Calculated properties

Task: estimate the r²SCAN result for ZnTbB$_5$O$_{10}$ (space group No. 14).
Answer: 5d orbital population per Tb atom (occupied states) 1.1, DOS-weighted average of E − E$_{VBM}$ over occupied Tb 5d states -2.97 eV, 3d orbital population per Zn atom (occupied states) 10, DOS-weighted average of E − E$_{VBM}$ over occupied Zn 3d states -3.91 eV, 2p orbital population per B atom (occupied states) 1.1 and DOS-weighted average of E − E$_{VBM}$ over occupied B 2p states -5.26 eV

Q: What does r²SCAN+rVV10 give for UAu$_2$CsI$_8$ (space group No. 12)?
A: The 5p orbital population per Cs atom (occupied states) is 6.0, the DOS-weighted average of E − E$_{VBM}$ over occupied Cs 5p states is -7.70 eV, the 5d orbital population per Au atom (occupied states) is 9.7, the DOS-weighted average of E − E$_{VBM}$ over occupied Au 5d states is -2.61 eV, the 6d orbital population per U atom (occupied states) is 2.7 and the 5f orbital population per U atom (occupied states) is 2.9.